Computed values

Compound	System	Theory	Remark	Energy relative to the polar Pca21 phase [meV per formula unit]
O-deficient Ca-doped monoclinic Hf$_{0.5}$Zr$_{0.5}$O$_{2}$ (P21/c), 3.12% of cations replaced by Ca, 1.56% of O sites vacant to balance the dopant and 1.56% more vacant and uncompensated	relaxed lattice parameters and positions (zero stress), one Zr$_{16}$Hf$_{15}$CaO$_{62}$ SQS, no configurational averaging	PBEsol	not checked against measurements	-41.8
monoclinic (P21/c) ZrO$_{2}$ with Y on 12.5% and Si on 6.25% of cation sites and compensating vacancies on 3.12% of O sites	relaxed lattice parameters and positions (zero stress), one Zr$_{26}$Y$_{4}$Si$_{2}$O$_{62}$ SQS, no configurational averaging	HSE06 on r2SCAN+rVV10 geometries	not checked against measurements; the monoclinic phase is strongly distorted	-32.5
tetragonal (P42/nmc) HfO2 with Ta on 12.5% of the cation sites and compensating vacancies on 3.12% of the cation sites	stress-free, one quasi-random Hf27Ta4O64 cell	LDA	the same calculation in r2SCAN+rVV10 missed its lab check; the tetragonal cell is distorted, and is tetragonal only on average	43.2
monoclinic (P21/c) ZrO$_{2}$ with Al on 12.5% and Si on 6.25% of cation sites and compensating vacancies on 3.12% of O sites	relaxed lattice parameters and positions (zero stress), one Zr$_{26}$Al$_{4}$Si$_{2}$O$_{62}$ SQS, no configurational averaging	r2SCAN	not checked against measurements; the polar phase is strongly distorted	-102.3
antipolar orthorhombic (Pbca) HfO2 with Pb on 9.38% of the cation sites and compensating vacancies on 4.69% of the O sites	stress-free, one quasi-random Hf29Pb3O61 cell	HSE06 on r2SCAN+rVV10 geometries	not checked against measurements	-5.9
non-polar orthorhombic (Pbcn) Hf0.5Zr0.5O2 with Sn on 12.5% of the cation sites	stress-free, one quasi-random Hf14Zr14Sn4O64 cell	r2SCAN+rVV10	not checked against measurements	38.9
P42/nmc Hf$_{0.5}$Zr$_{0.5}$O$_{2}$ containing 6.25 cation% Al, 3.12 cation% Ce and compensating vacancies on 1.56% of O sites	relaxed lattice parameters and positions (zero stress), one Zr$_{15}$Hf$_{14}$Al$_{2}$CeO$_{63}$ SQS, no configurational averaging	LDA	the same calculation in r2SCAN+rVV10 missed its lab check; the tetragonal cell is distorted, and is tetragonal only on average	-20.8
non-polar orthorhombic (Pbcn) HfO2 with Cd on 3.12% of the cation sites and compensating vacancies on 1.56% of the O sites	stress-free, one quasi-random Hf31CdO63 cell	HSE06 on r2SCAN+rVV10 geometries	not checked against measurements	17.1
Hf$_{0.5}$Zr$_{0.5}$O$_{2}$ in the monoclinic P21/c phase, La substituting on 6.25% of cation sites and F on 3.12% of anion sites	relaxed lattice parameters and positions (zero stress), one Hf$_{15}$Zr$_{15}$La$_{2}$O$_{62}$F$_{2}$ SQS, no configurational averaging	LDA	not checked against measurements	-24.7
(Sc,Ta)-codoped HfO$_{2}$ in the non-polar Pbcn phase, with Sc on 6.25% and Ta on 6.25% of cation sites	relaxed lattice parameters and positions (zero stress), one Hf$_{28}$Sc$_{2}$Ta$_{2}$O$_{64}$ SQS, no configurational averaging	PBEsol	not checked against measurements	51.4
HfO$_{2}$ (Pbcn, SG 60) with boron at 12.5% of cation sites, charge neutrality being kept by oxygen vacancies at 3.12% of oxygen sites	relaxed lattice parameters and positions (zero stress), one Hf$_{28}$B$_{4}$O$_{62}$ SQS, no configurational averaging	PBEsol	not checked against measurements	92.0
gallium and tantalum co-doped tetragonal-phase ZrO$_{2}$ (P42/nmc), at 6.25% and 6.25% of cation sites, respectively	relaxed lattice parameters and positions (zero stress), one Zr$_{28}$Ga$_{2}$Ta$_{2}$O$_{64}$ SQS, no configurational averaging	HSE06 on r2SCAN+rVV10 geometries	the same calculation in r2SCAN+rVV10 missed its lab check	3.4
antipolar orthorhombic (Pbca) Hf0.5Zr0.5O2 with La on 6.25% of the cation sites, Ga on 6.25% of the cation sites and compensating vacancies on 3.12% of the O sites	stress-free, one quasi-random Hf14Zr14La2Ga2O62 cell	PBEsol	not checked against measurements	-1.0
antipolar o-Hf$_{0.5}$Zr$_{0.5}$O$_{2}$ (Pbca) with 18.8% Lu cation substitution compensated by 4.69% vacancies on the O sublattice	relaxed lattice parameters and positions (zero stress), one Hf$_{13}$Zr$_{13}$Lu$_{6}$O$_{61}$ SQS, no configurational averaging	HSE06 on r2SCAN+rVV10 geometries	not checked against measurements; the polar phase is strongly distorted; a more distorted form of the stress-free antipolar phase is lower	-11.8
Hf$_{0.5}$Zr$_{0.5}$O$_{2}$ in the tetragonal P42/nmc structure with Yb replacing 12.5% of the cations, charge-balanced by vacancies on 3.12% of the O sites	relaxed lattice parameters and positions (zero stress), one Hf$_{14}$Zr$_{14}$Yb$_{4}$O$_{62}$ SQS, no configurational averaging	PBEsol	the same calculation in r2SCAN+rVV10 missed its lab check	-13.3
nonpolar Pbcn phase of HfO$_{2}$ with 6.25% of the cations replaced by La, 6.25% by Al and 3.12% of the O atoms removed for charge neutrality	relaxed lattice parameters and positions (zero stress), one Hf$_{28}$La$_{2}$Al$_{2}$O$_{62}$ SQS, no configurational averaging	r2SCAN+rVV10	not checked against measurements; the polar phase is strongly distorted	50.4